Relaxed structures from a DFT study of these cases:
- O on C's site with added H near the interface of nitrided SiO2 on the polar faces of 4H-SiC
- O on C's site near the interface of nitrided SiO2 on the polar faces of 4H-SiC

They can include metastable forms and reference structures, such as a clean host or a free molecule. Learned potentials proposed many of the starting structures, and made any amorphous part.

A periodic cell (C82H4N13O63Si122, charge +2, net moment 1 μB), relaxed in r2SCAN:
284
Lattice="11.0972 0 0 -0.4268 11.089 0 -0.4669 -0.38 26.8402" pbc="T T T"
C 7.982 0.712 0.529
C 2.025 2.068 0.697
C 6.343 6.52 0.733
C 3.285 7.294 0.67
C 0.207 7.958 0.663
C 10.129 2.949 0.777
C 1.217 5.066 0.842
N 5.404 9.575 0.844
N 5.006 1.387 0.906
N 8.372 8.794 0.865
N 2.449 10.26 0.923
N 10.54 10.981 0.878
N 7.094 3.616 0.957
N 4.196 4.291 0.955
N 9.249 5.831 0.991
Si 5.03 7.858 1.241
Si 7.102 10.017 1.218
Si 1.575 0.336 1.325
Si 9.725 1.147 1.277
Si 6.681 1.912 1.326
Si 3.757 2.597 1.332
Si 1.994 8.56 1.295
Si 10.043 9.298 1.258
Si 4.14 10.768 1.325
Si 0.765 3.34 1.395
Si 8.775 4.142 1.403
Si 5.843 4.785 1.413
Si 2.948 5.52 1.395
Si -0.159 6.256 1.432
Si 8.048 7.084 1.374
C 1.577 0.39 3.225
C 9.681 1.145 3.191
C 6.71 1.868 3.226
C 3.715 2.601 3.24
C 4.998 7.776 3.17
C 1.995 8.504 3.202
C 10.121 9.248 3.184
C 7.128 10.034 3.159
C 4.145 10.744 3.223
C 0.748 3.342 3.27
C 8.829 4.095 3.281
C 5.857 4.834 3.29
C 2.888 5.566 3.27
C -0.121 6.29 3.293
C 7.978 7.063 3.259
Si 6.283 0.151 3.84
Si 0.295 1.617 3.849
Si 6.7 8.305 3.829
Si 3.721 9.012 3.81
Si 0.72 9.75 3.819
Si 8.831 10.501 3.803
Si 3.289 0.881 3.853
Si 8.405 2.362 3.866
Si 5.426 3.097 3.878
Si 2.455 3.835 3.887
Si 10.545 4.559 3.884
Si 7.557 5.335 3.899
Si 4.585 6.07 3.878
Si 1.595 6.784 3.854
Si 9.687 7.545 3.862
C 6.291 0.15 5.747
C 0.292 1.623 5.75
C 1.591 6.784 5.749
C 3.729 9.013 5.727
C 0.722 9.75 5.728
C 8.823 10.501 5.724
C 3.292 0.885 5.759
C 8.411 2.36 5.776
C 5.432 3.101 5.782
C 2.448 3.84 5.788
C 10.545 4.558 5.775
C 7.558 5.332 5.794
C 4.581 6.071 5.782
C 9.687 7.543 5.764
C 6.697 8.29 5.757
Si 1.575 0.393 6.333
Si -0.131 6.284 6.319
Si 2.024 8.518 6.293
Si 10.097 9.286 6.317
Si 4.16 10.746 6.341
Si 9.689 1.123 6.373
Si 6.707 1.868 6.397
Si 3.729 2.608 6.393
Si 0.739 3.339 6.389
Si 8.83 4.089 6.392
Si 5.852 4.831 6.406
Si 2.879 5.568 6.392
Si 7.976 7.055 6.396
Si 4.998 7.79 6.392
Si 7.124 10.007 6.381
C 1.567 0.396 8.226
C -0.137 6.29 8.232
C 2.02 8.508 8.226
C 4.183 10.749 8.242
C 9.697 1.108 8.274
C 6.709 1.869 8.306
C 3.732 2.61 8.294
C 0.739 3.345 8.294
C 8.833 4.098 8.281
C 5.847 4.831 8.309
C 2.875 5.576 8.296
C 7.982 7.053 8.31
C 4.985 7.792 8.308
C 10.099 9.292 8.255
C 7.129 10.002 8.298
Si 0.291 8.042 8.447
Si 2.451 10.256 8.648
Si -0.101 -0.09 8.924
Si 7.99 0.636 8.93
Si 5 1.373 8.926
Si 2.037 2.084 8.886
Si 10.096 2.844 8.868
Si 7.131 3.601 8.933
Si 4.146 4.337 8.946
Si 1.17 5.099 8.892
Si 9.262 5.814 8.932
Si 6.268 6.555 8.943
Si 3.286 7.29 8.946
Si 8.402 8.775 8.933
Si 5.418 9.508 8.932
H 0.33 7.741 10.108
C 10.091 2.834 10.725
C 7.997 0.635 10.838
C 4.964 1.346 10.844
C 2.058 2.025 10.77
C 7.132 3.6 10.836
C 1.158 5.114 10.77
C 6.272 6.559 10.85
C 8.415 8.79 10.841
C -0.064 -0.118 10.855
C 4.14 4.345 10.867
C 9.289 5.815 10.851
C 3.262 7.328 10.878
C 5.372 9.503 10.856
Si 0.73 3.325 11.178
C 0.3 8.027 11.169
O 2.41 10.229 11.314
Si 9.716 1.15 11.459
Si 6.705 1.873 11.461
Si 3.705 2.613 11.491
Si 8.865 4.062 11.456
Si 5.866 4.83 11.498
Si 2.836 5.552 11.519
Si 7.992 7.054 11.46
Si 4.992 7.761 11.524
Si 7.114 10.016 11.478
Si 1.555 0.43 11.62
Si -0.128 6.215 11.625
Si 10.081 9.308 11.56
Si 4.188 10.75 11.564
Si 2.019 8.465 11.669
C 0.736 3.328 12.907
C 6.684 1.888 13.327
C 8.006 7.064 13.324
C 9.729 1.172 13.357
C 3.692 2.616 13.396
C 8.903 4.051 13.375
C 5.909 4.838 13.409
C 4.973 7.73 13.445
C 7.112 10.016 13.365
C 4.147 10.719 13.416
C 2.825 5.511 13.456
C -0.13 6.23 13.539
C 1.989 8.485 13.49
C 10.11 9.325 13.453
C 1.591 0.422 13.554
Si 2.215 3.738 13.923
Si 6.273 0.175 14.001
Si 0.351 1.847 13.951
Si 8.405 2.364 13.952
Si 5.43 3.138 14.025
Si -0.379 4.368 13.966
Si 7.667 5.334 13.955
Si 9.671 7.585 14.023
Si 6.709 8.267 14.005
Si 3.713 8.984 14.028
Si 8.799 10.565 13.998
Si 3.342 0.908 14.067
Si 4.56 5.964 14.088
Si 1.574 6.716 14.177
Si 0.715 9.746 14.164
C 0.737 3.292 15.237
H 6.716 8.266 15.484
O 8.395 2.204 15.587
O 7.967 5.457 15.562
O 3.513 8.952 15.642
O 8.549 10.757 15.621
N 6.309 0.428 15.729
O 3.644 0.986 15.679
O 4.553 5.688 15.718
N 9.501 7.784 15.72
N 5.384 3.118 15.775
N 1.652 6.795 15.93
N 0.744 9.428 15.888
Si 7.929 0.778 16.249
Si 5.068 1.486 16.345
H 0.724 3.259 16.325
Si 2.15 8.438 16.379
Si 8.992 6.318 16.482
O 10.371 5.446 16.725
Si 5.013 4.51 16.771
Si -0.629 8.778 16.767
Si 0.616 6.252 17.243
O 6.128 5.185 17.734
O 7.915 0.899 17.818
O 3.905 3.94 17.842
O 8.225 6.772 17.791
O 0.029 7.682 17.773
O 2.6 8.411 17.896
O 9.737 9.696 17.867
O 4.922 1.543 17.951
Si 6.872 6.357 18.568
O 1.172 5.651 18.65
O 5.955 7.685 18.71
O 0.306 0.641 18.83
Si 3.998 2.613 18.794
O 2.527 1.992 18.997
Si 7.622 0.406 19.33
Si 10.015 10.487 19.253
Si 2.481 8.856 19.437
O 6.041 10.348 19.353
O 2.094 10.424 19.421
Si 1.733 0.742 19.603
O 9.018 -0.199 19.826
Si 5.551 8.843 19.778
O 7.434 5.809 19.966
O 10.148 6.22 20.136
Si 0.689 6.37 20.072
O 1.437 7.831 20.147
O 3.964 8.779 20.055
O 7.402 1.758 20.176
O 4.642 2.861 20.238
O -0.373 9.806 20.576
Si 8.81 5.533 20.782
O 8.932 3.908 20.905
O 1.405 0.871 21.195
O 6.264 8.44 21.162
Si 7.923 2.726 21.383
O 1.203 5.619 21.41
Si 5.13 2.64 21.763
Si 0.209 10.668 21.849
O 6.553 3.395 21.954
O 5.418 1.086 22.147
O 8.58 6.18 22.233
O 7.584 10.445 22.171
O 8.668 1.844 22.522
Si 6.607 9.216 22.522
O 10.527 0.027 22.796
O 3.972 3.139 22.756
O 1.27 9.894 22.799
Si 8.975 0.33 23.013
Si 1.299 5.78 23.01
O 5.292 9.814 23.239
O 2.362 6.923 23.432
Si 5.267 0.244 23.522
Si 7.725 6.636 23.503
O 7.336 8.191 23.493
O 1.82 4.381 23.598
O 6.392 5.726 23.65
O -0.099 6.15 23.721
O 3.711 0.232 23.875
Si 3.185 3.669 24.05
Si 2.036 10.354 24.157
O 8.625 0.014 24.581
O 4.594 7.326 24.721
O 6.133 0.875 24.764
O 4.206 4.684 24.792
Si 5.301 5.866 24.819
O 8.627 6.537 24.822
Si 2.995 7.528 24.779
O 2.572 9.059 24.94
O 1.498 0.126 25.124
O 2.66 2.529 25.075
Si 10.123 6.059 25.075
O -0.056 2.162 25.189
O 8.26 2.381 25.338
O 9.989 4.477 25.448
Si 7.593 0.878 25.491
Si 1.421 1.654 25.656
Si 9.732 2.919 25.79
O 2.513 6.696 26.103
O -0.284 7.151 26.103
O 6.15 5.853 26.194
H 0.795 4.691 26.592

A periodic cell (C82H4N13O63Si122, charge +3), relaxed in r2SCAN:
284
Lattice="11.0972 0 0 -0.4268 11.089 0 -0.4669 -0.38 26.8402" pbc="T T T"
C 7.987 0.714 0.539
C 2.029 2.07 0.704
C 6.348 6.52 0.738
C 3.288 7.296 0.676
C 0.21 7.959 0.669
C 10.133 2.95 0.785
N 5.009 1.389 0.919
C 1.22 5.067 0.855
N 8.376 8.798 0.878
N 5.408 9.578 0.856
N 2.453 10.262 0.937
N 10.545 10.983 0.891
N 7.098 3.616 0.97
N 4.198 4.293 0.969
N 9.253 5.833 1.004
Si 5.033 7.86 1.242
Si 7.106 10.022 1.224
Si 1.579 0.339 1.33
Si 9.729 1.15 1.282
Si 6.686 1.911 1.331
Si 3.758 2.599 1.336
Si 1.998 8.561 1.3
Si 10.048 9.301 1.262
Si 4.143 10.771 1.331
Si 0.767 3.339 1.402
Si 8.78 4.143 1.407
Si 5.846 4.787 1.416
Si 2.95 5.523 1.402
Si -0.154 6.258 1.438
Si 8.051 7.085 1.377
C 1.581 0.391 3.239
C 9.687 1.147 3.205
C 6.713 1.867 3.239
C 5.001 7.78 3.18
C 1.998 8.507 3.215
C 10.126 9.25 3.196
C 7.13 10.038 3.174
C 4.147 10.745 3.237
C 3.717 2.602 3.252
C 0.75 3.342 3.284
C 8.833 4.096 3.29
C 5.86 4.837 3.296
C 2.888 5.57 3.284
C -0.116 6.294 3.306
C 7.982 7.066 3.267
Si 6.704 8.307 3.832
Si 3.724 9.015 3.816
Si 0.724 9.751 3.826
Si 8.835 10.502 3.809
Si 6.282 0.152 3.851
Si 3.292 0.882 3.86
Si 0.301 1.616 3.858
Si 8.409 2.364 3.87
Si 5.43 3.099 3.88
Si 2.457 3.837 3.891
Si 10.549 4.563 3.891
Si 7.561 5.337 3.9
Si 4.589 6.072 3.881
Si 1.598 6.792 3.865
Si 9.69 7.546 3.867
C 3.733 9.017 5.748
C 8.828 10.501 5.735
C 6.283 0.15 5.777
C 3.294 0.885 5.778
C 0.301 1.619 5.775
C 8.416 2.362 5.783
C 5.436 3.103 5.786
C 2.451 3.844 5.794
C 10.55 4.565 5.788
C 7.563 5.333 5.798
C 4.585 6.072 5.787
C 1.594 6.797 5.78
C 9.69 7.546 5.773
C 6.702 8.291 5.762
C 0.73 9.749 5.75
Si 1.583 0.389 6.345
Si -0.13 6.294 6.334
Si 2.034 8.526 6.306
Si 10.099 9.283 6.326
Si 9.69 1.125 6.378
Si 6.712 1.874 6.401
Si 3.734 2.616 6.392
Si 0.743 3.345 6.393
Si 8.833 4.093 6.393
Si 5.858 4.833 6.404
Si 2.886 5.568 6.394
Si 7.98 7.055 6.396
Si 5.008 7.787 6.392
Si 7.129 10.005 6.385
Si 4.153 10.745 6.357
C 1.584 0.382 8.283
C 9.697 1.112 8.277
C 6.712 1.871 8.309
C 3.736 2.616 8.293
C 0.741 3.35 8.297
C 8.837 4.101 8.283
C 5.853 4.831 8.31
C 2.88 5.575 8.296
C -0.126 6.311 8.251
C 7.989 7.053 8.312
C 4.999 7.787 8.305
C 2.038 8.533 8.295
C 10.105 9.293 8.267
C 7.131 10.003 8.3
C 4.152 10.739 8.316
Si 0.3 8.062 8.535
Si 2.444 10.265 8.732
Si -0.119 -0.089 8.928
Si 7.99 0.638 8.932
Si 5.006 1.393 8.93
Si 2.044 2.106 8.886
Si 10.096 2.848 8.87
Si 7.136 3.604 8.935
Si 4.155 4.34 8.946
Si 1.175 5.104 8.895
Si 9.265 5.813 8.935
Si 6.279 6.55 8.943
Si 3.314 7.273 8.942
Si 8.401 8.773 8.935
Si 5.434 9.493 8.935
H 0.006 7.566 10.12
C 10.089 2.835 10.727
C -0.081 -0.115 10.848
C 7.994 0.635 10.838
C 4.974 1.361 10.834
C 2.059 2.045 10.761
C 7.136 3.602 10.837
C 1.161 5.117 10.772
C 6.278 6.553 10.847
C 8.413 8.786 10.838
C 5.391 9.491 10.846
C 4.146 4.341 10.864
C 9.289 5.811 10.857
C 3.282 7.301 10.857
O 2.423 10.216 10.949
C 0.266 8.014 11.094
Si 0.725 3.335 11.178
Si 9.705 1.155 11.463
Si 6.712 1.881 11.462
Si 3.709 2.619 11.49
Si 8.864 4.061 11.464
Si 5.869 4.829 11.502
Si 2.843 5.537 11.519
Si 7.991 7.05 11.464
Si 5.002 7.752 11.521
Si 7.123 10.012 11.478
Si 4.233 10.76 11.515
Si 1.523 0.466 11.575
Si -0.135 6.192 11.642
Si 2.003 8.414 11.567
Si 10.069 9.307 11.557
C 0.731 3.331 12.904
C 6.68 1.887 13.321
C 7.999 7.063 13.322
C 9.725 1.169 13.356
C 3.69 2.618 13.385
C 8.901 4.048 13.381
C 5.907 4.837 13.409
C 2.824 5.508 13.448
C 4.968 7.727 13.431
C 1.972 8.502 13.392
C 10.099 9.324 13.435
C 7.103 10.012 13.358
C 4.122 10.714 13.353
C 1.601 0.407 13.492
C -0.133 6.228 13.538
Si 0.349 1.841 13.931
Si 2.214 3.734 13.922
Si 6.262 0.173 13.98
Si 3.338 0.906 14.032
Si 8.399 2.36 13.958
Si 5.427 3.137 14.027
Si -0.382 4.361 13.977
Si 7.664 5.333 13.961
Si 9.662 7.586 14.021
Si 6.7 8.266 14.005
Si 3.695 8.982 13.968
Si 8.788 10.562 13.996
Si 4.558 5.961 14.09
Si 0.707 9.743 14.119
Si 1.573 6.72 14.151
C 0.746 3.272 15.233
H 6.7 8.264 15.482
O 3.631 0.97 15.641
O 8.379 2.191 15.587
O 7.968 5.461 15.562
O 3.481 8.97 15.574
O 8.531 10.747 15.614
N 6.284 0.416 15.707
O 4.549 5.683 15.715
N 9.489 7.796 15.711
N 5.37 3.111 15.771
N 0.737 9.436 15.84
N 1.658 6.815 15.897
Si 7.904 0.763 16.246
Si 5.044 1.476 16.334
H 0.737 3.227 16.321
Si 2.142 8.46 16.355
Si 8.993 6.326 16.481
O 10.382 5.459 16.693
Si -0.63 8.795 16.745
Si 5.014 4.508 16.777
Si 0.624 6.264 17.222
O 6.137 5.188 17.723
O 0.044 7.7 17.738
O 7.88 0.884 17.811
O 3.91 3.938 17.847
O 8.232 6.774 17.792
O 9.755 9.715 17.849
O 4.89 1.526 17.935
O 2.609 8.453 17.863
O 1.175 5.662 18.628
Si 6.877 6.357 18.571
O 5.96 7.684 18.712
O 0.297 0.656 18.839
Si 3.992 2.607 18.797
O 2.514 2.006 19.002
Si 7.612 0.396 19.333
Si 10.016 10.491 19.252
Si 2.478 8.87 19.417
O 6.026 10.346 19.359
O 2.091 10.437 19.412
Si 1.726 0.752 19.61
O 9.007 -0.221 19.809
Si 5.544 8.838 19.782
O 7.441 5.802 19.963
O 3.956 8.771 20.04
O 10.153 6.214 20.122
Si 0.692 6.375 20.06
O 1.431 7.84 20.111
O 7.411 1.753 20.173
O 4.651 2.84 20.235
O -0.372 9.81 20.573
Si 8.818 5.527 20.78
O 8.94 3.903 20.901
O 1.406 0.87 21.203
O 6.25 8.437 21.169
Si 7.93 2.723 21.381
O 1.213 5.638 21.403
Si 5.139 2.633 21.764
O 6.559 3.394 21.947
Si 0.21 10.666 21.853
O 5.429 1.082 22.156
O 8.589 6.175 22.231
O 7.583 10.443 22.168
O 8.671 1.842 22.524
Si 6.608 9.214 22.526
O 10.526 0.021 22.8
O 3.981 3.135 22.757
O 1.27 9.892 22.804
Si 8.974 0.327 23.012
Si 1.31 5.784 23.006
O 5.3 9.812 23.256
O 2.374 6.922 23.437
Si 5.271 0.243 23.53
Si 7.733 6.634 23.5
O 7.346 8.189 23.489
O 1.829 4.38 23.584
O 6.398 5.728 23.655
O -0.086 6.15 23.725
O 3.712 0.23 23.879
Si 3.191 3.67 24.047
Si 2.038 10.352 24.161
O 8.623 0.015 24.582
O 4.6 7.326 24.744
O 6.129 0.878 24.778
O 4.209 4.685 24.794
Si 5.306 5.865 24.823
O 8.635 6.535 24.822
Si 3.001 7.528 24.786
O 2.573 9.058 24.95
O 1.504 0.125 25.134
O 2.662 2.536 25.08
Si 10.131 6.061 25.075
O -0.053 2.16 25.198
O 8.263 2.384 25.349
Si 7.594 0.881 25.491
O 9.998 4.48 25.461
Si 1.427 1.655 25.656
Si 9.736 2.921 25.793
O 2.511 6.697 26.113
O -0.282 7.151 26.112
O 6.155 5.844 26.202
H 0.797 4.691 26.604

A periodic cell (C82H4N13O63Si122, charge +1), relaxed in r2SCAN:
284
Lattice="11.0972 0 0 -0.4268 11.089 0 -0.4669 -0.38 26.8402" pbc="T T T"
C 7.984 0.706 0.534
C 2.028 2.064 0.695
C 6.342 6.515 0.737
C 3.287 7.289 0.674
C 0.209 7.952 0.668
C 10.131 2.943 0.78
C 1.218 5.06 0.841
N 5.405 9.567 0.847
N 5.007 1.379 0.91
N 4.2 4.282 0.949
N 8.373 8.788 0.865
N 2.45 10.254 0.922
N 10.542 10.976 0.877
N 7.096 3.609 0.957
N 9.25 5.825 0.989
Si 7.102 10.008 1.23
Si 1.577 0.331 1.331
Si 9.729 1.14 1.287
Si 6.682 1.905 1.335
Si 3.76 2.591 1.339
Si 5.029 7.852 1.255
Si 1.995 8.553 1.306
Si 10.044 9.293 1.268
Si 4.14 10.759 1.338
Si 0.767 3.335 1.402
Si 8.777 4.137 1.411
Si 5.845 4.777 1.417
Si 2.951 5.512 1.396
Si -0.157 6.251 1.441
Si 8.047 7.078 1.379
C 1.579 0.388 3.22
C 9.683 1.14 3.195
C 6.711 1.86 3.231
C 3.716 2.595 3.243
C 4.997 7.771 3.177
C 1.993 8.497 3.204
C 10.122 9.244 3.185
C 7.128 10.028 3.162
C 4.144 10.735 3.231
C 0.751 3.337 3.272
C 8.83 4.089 3.283
C 5.859 4.828 3.291
C 2.893 5.557 3.262
C -0.12 6.285 3.293
C 7.977 7.058 3.256
Si 6.282 0.142 3.849
Si 6.699 8.299 3.838
Si 3.713 9.002 3.834
Si 0.722 9.749 3.827
Si 8.832 10.494 3.817
Si 3.288 0.874 3.86
Si 0.298 1.612 3.858
Si 8.408 2.356 3.874
Si 5.428 3.091 3.884
Si 2.457 3.831 3.892
Si 10.547 4.555 3.894
Si 7.559 5.331 3.905
Si 4.586 6.063 3.883
Si 1.601 6.773 3.86
Si 9.686 7.539 3.87
C 1.609 6.758 5.733
C 3.703 8.995 5.742
C 0.717 9.774 5.718
C 8.824 10.493 5.723
C 6.286 0.141 5.755
C 3.292 0.88 5.765
C 0.293 1.622 5.76
C 8.411 2.355 5.78
C 5.433 3.095 5.785
C 2.451 3.833 5.791
C 10.547 4.558 5.771
C 7.56 5.327 5.796
C 4.585 6.063 5.784
C 9.674 7.535 5.755
C 6.692 8.285 5.762
Si 1.576 0.388 6.343
Si -0.121 6.303 6.347
Si 1.952 8.499 6.346
Si 10.117 9.264 6.347
Si 4.148 10.729 6.343
Si 9.689 1.111 6.377
Si 6.708 1.86 6.4
Si 3.729 2.603 6.397
Si 0.736 3.342 6.393
Si 8.839 4.089 6.393
Si 5.856 4.828 6.409
Si 2.881 5.564 6.393
Si 7.979 7.053 6.399
Si 4.987 7.788 6.396
Si 7.131 10.001 6.385
C -0.141 6.247 8.241
Si 0.301 8.028 8.213
C 1.571 0.391 8.251
C 9.697 1.109 8.278
C 6.71 1.867 8.309
C 3.733 2.611 8.297
C 0.744 3.34 8.298
C 8.831 4.095 8.283
C 5.85 4.831 8.313
C 2.877 5.581 8.3
C 7.99 7.054 8.315
C 4.991 7.787 8.315
C 2.041 8.526 8.324
C 10.079 9.309 8.262
C 7.127 9.999 8.303
C 4.185 10.753 8.256
Si 2.461 10.244 8.588
Si -0.113 -0.105 8.931
Si 7.993 0.632 8.929
Si 5.003 1.378 8.924
Si 2.037 2.086 8.889
Si 10.098 2.845 8.866
Si 7.135 3.601 8.93
Si 4.146 4.341 8.945
Si 1.166 5.102 8.895
Si 9.277 5.811 8.931
Si 6.278 6.557 8.943
Si 8.416 8.782 8.939
Si 5.421 9.504 8.934
Si 3.291 7.297 8.967
H 0.27 7.976 10.068
C 10.092 2.838 10.727
C 7.997 0.637 10.841
C 4.967 1.35 10.844
C 2.06 2.033 10.773
C 7.135 3.601 10.837
C 1.166 5.116 10.774
C -0.067 -0.114 10.865
C 4.144 4.345 10.87
C 9.286 5.817 10.854
C 6.275 6.56 10.854
C 3.268 7.318 10.896
C 8.416 8.792 10.854
C 5.374 9.502 10.859
Si 0.732 3.334 11.175
C 0.291 8.043 11.156
O 2.415 10.245 11.243
Si 9.717 1.153 11.458
Si 6.707 1.876 11.457
Si 3.707 2.617 11.488
Si 8.869 4.07 11.452
Si 5.869 4.833 11.495
Si 2.839 5.55 11.521
Si 7.995 7.056 11.46
Si 4.993 7.76 11.526
Si 7.118 10.015 11.478
Si 1.554 0.438 11.609
Si -0.122 6.245 11.588
Si 2.002 8.461 11.647
Si 10.088 9.308 11.575
Si 4.188 10.751 11.55
C 0.738 3.331 12.905
C 6.684 1.892 13.327
C 8.006 7.068 13.329
C 9.727 1.178 13.362
C 3.693 2.62 13.397
C 8.904 4.057 13.376
C 5.91 4.842 13.412
C 7.11 10.02 13.37
C 4.142 10.722 13.407
C 1.593 0.426 13.547
C 2.827 5.512 13.462
C -0.127 6.24 13.524
C 4.975 7.734 13.451
C 1.991 8.498 13.479
C 10.104 9.336 13.47
Si 0.35 1.853 13.947
Si 2.215 3.742 13.923
Si 6.27 0.178 13.992
Si 8.405 2.37 13.95
Si 5.43 3.141 14.02
Si -0.376 4.378 13.953
Si 7.669 5.339 13.954
Si 9.674 7.589 14.018
Si 6.71 8.272 14.007
Si 3.711 8.989 14.02
Si 8.796 10.571 14.003
Si 3.339 0.911 14.059
Si 4.561 5.968 14.088
Si 1.573 6.724 14.163
Si 0.714 9.752 14.157
C 0.737 3.298 15.234
H 6.718 8.271 15.487
O 8.386 2.212 15.589
O 7.967 5.456 15.566
O 3.515 8.959 15.637
O 8.542 10.764 15.628
N 6.301 0.431 15.726
O 3.637 0.987 15.675
O 4.558 5.694 15.723
N 9.506 7.782 15.722
N 5.379 3.12 15.776
N 1.651 6.803 15.924
N 0.747 9.435 15.888
Si 7.919 0.785 16.244
Si 5.061 1.487 16.337
H 0.724 3.266 16.322
Si 2.152 8.445 16.369
Si 8.994 6.318 16.479
O 10.372 5.448 16.734
Si 5.013 4.511 16.767
Si -0.624 8.779 16.76
Si 0.618 6.259 17.236
O 6.127 5.181 17.739
O 7.904 0.907 17.816
O 3.906 3.943 17.846
O 8.227 6.771 17.792
O 0.033 7.687 17.775
O 4.915 1.54 17.947
O 2.602 8.418 17.89
O 9.741 9.697 17.865
O 1.175 5.657 18.648
Si 6.873 6.356 18.564
O 5.956 7.685 18.711
O 0.304 0.646 18.831
Si 3.998 2.613 18.789
O 2.524 1.997 18.999
Si 10.014 10.488 19.248
Si 7.619 0.408 19.323
Si 2.48 8.859 19.43
O 6.039 10.349 19.353
O 2.093 10.429 19.423
Si 1.731 0.746 19.602
O 9.015 -0.199 19.819
Si 5.549 8.843 19.776
O 7.433 5.811 19.966
O 10.146 6.222 20.134
Si 0.688 6.375 20.066
O 1.437 7.836 20.145
O 3.963 8.781 20.051
O 7.401 1.757 20.176
O 4.643 2.853 20.236
O -0.377 9.811 20.574
Si 8.809 5.533 20.78
O 8.931 3.907 20.901
O 1.401 0.875 21.195
O 6.261 8.441 21.161
Si 7.922 2.725 21.381
O 1.198 5.626 21.407
Si 5.131 2.636 21.761
Si 0.207 10.671 21.848
O 6.552 3.397 21.95
O 5.427 1.085 22.15
O 8.581 6.176 22.233
O 7.588 10.442 22.167
O 8.666 1.843 22.52
Si 6.609 9.215 22.522
O 10.524 0.03 22.796
O 3.97 3.133 22.751
O 1.269 9.897 22.794
Si 8.972 0.329 23.016
Si 1.294 5.781 23.01
O 5.297 9.815 23.24
O 2.352 6.926 23.432
Si 5.272 0.244 23.526
Si 7.727 6.631 23.505
O 7.339 8.187 23.487
O 1.82 4.379 23.584
O 6.394 5.722 23.649
O -0.105 6.142 23.722
O 3.712 0.233 23.864
Si 3.182 3.667 24.046
Si 2.037 10.356 24.155
O 8.619 0.007 24.58
O 4.593 7.324 24.695
O 6.134 0.873 24.767
O 4.204 4.683 24.78
Si 5.298 5.866 24.817
O 8.628 6.534 24.823
Si 2.995 7.527 24.778
O 2.578 9.061 24.931
O 1.498 0.128 25.116
O 2.657 2.527 25.066
Si 10.123 6.054 25.083
O -0.056 2.159 25.189
O 8.264 2.372 25.337
O 9.985 4.469 25.442
Si 7.593 0.871 25.504
Si 1.421 1.652 25.662
Si 9.733 2.913 25.799
O 2.523 6.697 26.101
O -0.283 7.147 26.102
O 6.14 5.857 26.191
H 0.794 4.683 26.591
